Formula & Space group & System & Functional & Remark & Result & observed \\
\hline
CdGa2O4 & R3m & - & MACE-MPA-0 (machine-learned potential) & - & volume 12 Å³ per atom & - \\
Ge$_2$SbAsTe$_5$ & P3m1, No. 156 & neutral Ge vacancy (V$_{Ge}$) (site 2 of 2), 36-site supercell & DFT-LDA & - & computed widest gap near the Fermi level 0.349 eV; computed gap between filled and empty levels 0.000 eV & - \\
NbSnS$_2$ & P6$_3$/mmc, No. 194 & Ga substitutional on Sn (Ga$_{Sn}$), on 1 of 8 sublattice sites & revTPSS & doubtful: it includes the strain energy of another functional's geometry & substitution energy 0.4 eV & - \\
Pt$_2$GeSi(110) & P4mm, No. 99 & film 4.9 angstroms in thickness & MACE-MPA-0 (machine-learned potential) & - & surface energy 0.6 J/m² & - \\
LaScH$_4$ & R$\bar{3}$m, No. 166 & neutral Sc vacancy (V$_{Sc}$), 24-atom cell, chemical potentials of the pure elements & DFT (PBE) & - & defect formation energy 3.3 eV & - \\
Cd$_5$ZnS$_6$ & P3m1, No. 156 & neutral S vacancy (V$_{S}$) (site 3 of 6), 48-atom cell, chemical potentials of the pure elements & DFT (PBEsol) & - & defect formation energy 2.9 eV & - \\
ScAlN$_2$(110) & P4/mmm, No. 123 & film 10.7 angstroms in thickness & r2SCAN meta-GGA & - & mean distance to the nearest neighbour 2.079 Å; distance between the film's outermost nuclei 8.717 Å; shortest distance between two atoms 1.972 Å & - \\
ScPdZnAl(110) & F$\bar{4}$3m, No. 216 & film 4.5 angstroms in thickness & PET-OMAD-S (machine-learned potential) & - & surface energy 1.3 J/m² & - \\
BiSb$_3$Te$_6$ & P1, No. 1 & neutral Sb vacancy (V$_{Sb}$) (site 3 of 3), 30-atom cell, chemical potentials of the pure elements & vdW-DF-cx & doubtful: it includes the strain energy of another functional's geometry & defect formation energy 1.4 eV & - \\
Al$_3$In$_3$Se$_4$S$_2$ & - & sheet & PET-OMAD-S (machine-learned potential) & - & energy of formation -0.6 eV per atom & - \\
CaMgTe2 & P3m1 & (11-20) surface, 9.5 Å film & LAK & - & ionization potential 5.7 eV & - \\
Hf$_2$Te$_3$S$_3$ & Pm, No. 6 & sheet, 2 layers thick & DFT-LDA & doubtful & work function 4.8 eV & - \\
Mg$_5$ZnO$_6$ & Amm2, No. 38 & neutral Zn vacancy (V$_{Zn}$), 48-site supercell & r2SCAN meta-GGA & - & computed widest gap near the Fermi level 3.001 eV; computed gap between filled and empty levels 0.000 eV & - \\
SnSiGe$_2$(11$\bar{2}$0) & R3m, No. 160 & H-capped slab of thickness 8.2 Å & WC & - & surface energy relative to the bulk and H2 molecules 0.155 J/m² & - \\
CdSnP$_2$ (cadmium tin phosphide) & R3m, No. 160 & - & DFT (PBEsol) & - & energy of formation 0.0 eV per atom & CdSnP2 (I-42d): formation enthalpy = -89.8 kJ/mol \\
VNbO$_4$(010) & P2$_1$/c, No. 14 & film 4.7 angstroms in thickness & DFT (PBEsol) & - & mean distance to the nearest neighbour 1.851 Å; distance between the film's outermost nuclei 4.456 Å; shortest distance between two atoms 1.833 Å & - \\